Simulation summary

At the r2SCAN level, Ta5W [P4/mmm, No. 123] shows a CIE L* of 72, a CIE 1976 a* coordinate of 2, a yellowness (b*) of -1 and a colour coordinate C* (CIELAB) of 3.
At the r2SCAN level, LaAc2NpO8 [P2/m, No. 10] shows a calculated band-gap energy of 0.89 eV.
At the r2SCAN level, Pd2Zn3Al2 [C2/m] (remark: metallic, and in good metals electrons carry most of the heat) shows a Pugh's ratio B/G of 2.55, a longitudinal speed of sound of 5.19 km/s, a transverse speed of sound of 2.63 km/s, an average elastic wave velocity vm of 2.95 km/s, a ΘD of 364 K and a κL,min of 1.0 W/m·K.
According to r2SCAN+rVV10 shifted to the HSE06 gap, Na2TlBiSe4 [P2/m, No. 10] has a refractive index (589 nm, nearly ⊥ bc plane) of 3.17, a n(589 nm) at 7° from c of 3.18 and a RI at 589 nm (along b) of 3.39.
At the r2SCAN level, Hf2Ti4In3N3 [C2/c, No. 15] shows a ħω_p of 2.71 eV, an rms Fermi velocity ⟨v_F²⟩^(1/2) of 2.97 ×10⁵ m/s, a resistivity–mean free path product (ρλ) of 21.3 ×10⁻¹⁶ Ω m², a ħω_p,min of 2.64 eV, a highest plasma frequency ωp in any direction of 2.76 eV and a resistivity–mean free path product along the best axis of 19.5 ×10⁻¹⁶ Ω m².
At the r2SCAN+U+rVV10 level, MnZrBr6 [P-31c, No. 163] shows a formation energy relative to the convex hull of 0.0 meV per atom and a mass per unit volume of 4.33 g cm⁻³.
According to r2SCAN, the 119Sn Mössbauer spectrum of Ba3SrSn4O12 [Pmmm] has a site-averaged isomer shift δIS (CaSnO3 or SnO2 reference) of 0.00 mm/s.
According to r2SCAN, La8AuAl2 [C2/m, No. 12] has a stiffness coefficient c46 of 0.6 GPa.
According to r2SCAN, Mn2Zn11 [I-43m, No. 217] has an enthalpy of formation of -0.06 eV atom⁻¹.
At the r2SCAN level, La17Al4V9N33 [F-43m, No. 216] shows an average volume per atom of 15.2 A^3/atom.
At the r2SCAN level, Ag2GaAlS4 [I-4, No. 82] shows an ab-plane effective electron mass of 0.23 m₀ and a me* along c of 0.22 m₀.
According to r2SCAN, MgNb4Se8 [C2/m, No. 12] has a magnetic moment of 0.00 Bohr magnetons per atom.
As measured, As4S4 (realgar, P21/c) has a refractive index of 2.684 (at 589 nm, biaxial crystal) and a size of the birefringence of 0.166 (at 589 nm). At the r2SCAN+rVV10 shifted to the HSE06 gap level, As4S4 [C2/c, No. 15] shows a refractive index in the long-wavelength limit of 2.65, a high-frequency dielectric constant ε∞ of 7.04, a refractive index at a wavelength of 589 nm of 2.90, a birefringence in the long-wavelength limit of 0.043, a Δn(589 nm) of 0.064 and an absorption threshold for vertical transitions at α = 1 μm⁻¹ of 2.60 eV.
According to r2SCAN, ReRh2Pt2 [I4/mmm, No. 139] has a ħω_p of 7.18 eV, an rms Fermi velocity ⟨v_F²⟩^(1/2) of 5.51 ×10⁵ m/s, a resistivity–mean free path product (ρλ) of 5.79 ×10⁻¹⁶ Ω m², a ħω_p,min of 4.30 eV, a highest plasma frequency ωp in any direction of 8.26 eV and a resistivity–mean free path product along the best axis of 4.40 ×10⁻¹⁶ Ω m².
At the HSE06 level, TlZnRhF6 [Imma, No. 74] shows a calculated minimum direct energy gap of 3.67 eV, a calculated energy gap including spin-orbit interaction of 3.59 eV and a calculated minimum direct band gap with spin-orbit coupling of 3.63 eV.
According to r2SCAN, CuZnW2O8 [P1, No. 1] has a dE_g/dP of -69.9 meV/GPa, a calculated bandgap volume deformation potential αV of 7.12 eV, a calculated hydrostatic deformation potential of the lowest direct gap (dE/d ln V) of 6.35 eV, a volume dependence of the magnetic moment, ∂ln m/∂ln V of 0.15 and an inverse volume compressibility of 102 GPa.
According to r2SCAN, 119Sn Mössbauer spectroscopy of LaNi4Sn12 [Im-3, No. 204] has an isomer shift at Sn nuclei (CaSnO3 or SnO2 standard) of 2.21 mm/s, an electric quadrupole splitting at the tin nucleus of -1.24 mm/s, a Vzz(Sn) of 13.3 ×10²¹ V/m² and a ηQ(Sn) of 0.90.
According to r2SCAN, ZrCoPdZn [F-43m, No. 216] has a number of electrons in occupied 3d states per Zn atom of 10 and a Zn 3d-band center vs. EF (occupied states) of -7.09 eV.
According to r2SCAN, ScZr2B6 [P6/mmm, No. 191] has a real part of the dielectric constant at a wavelength of 633 nm of 9.2 and an imaginary part of the dielectric function at 633 nm of 16.
At the HSE06 level, Na2CaCdSb2 [Pmc2_1, No. 26] shows a calculated minimum direct energy gap of 1.02 eV, a calculated energy gap including spin-orbit interaction of 0.79 eV and a calculated minimum direct band gap with spin-orbit coupling of 0.79 eV.
At the r2SCAN level, Ni5GaP2 [Immm] shows a ħω_p of 4.56 eV, an rms Fermi velocity ⟨v_F²⟩^(1/2) of 4.14 ×10⁵ m/s, a resistivity–mean free path product (ρλ) of 10.7 ×10⁻¹⁶ Ω m², a ħω_p,min of 3.88 eV, a highest plasma frequency ωp in any direction of 5.34 eV and a resistivity–mean free path product along the best axis of 8.28 ×10⁻¹⁶ Ω m².
At the r2SCAN+rVV10 level, C12H19N3O3 [P21] shows an electron density-of-states effective mass of 9.2 m₀, a conduction-band effective DOS at room temperature of 7e+20 cm⁻³, an energy difference between the first and second conduction bands of 0.00 eV, a hole mass of 11 m₀, a hole density-of-states effective mass of 12 m₀ and an effective density of states in the valence band at room temperature of 1e+21 cm⁻³.
At the r2SCAN level, Sr4Rh2TiO9 [P321, No. 150] shows a Pugh's ratio B/G of 2.05, a longitudinal speed of sound of 5.77 km/s, a transverse speed of sound of 3.13 km/s, an average elastic wave velocity vm of 3.50 km/s, a ΘD of 438 K and a κL,min of 1.2 W/m·K.
According to r2SCAN+rVV10, Bi3Se4 [C2/m] has an absorptive part of the interband relative permittivity at 3 eV of 19 and an absorptive part of the interband relative permittivity at 5 eV of 7.7.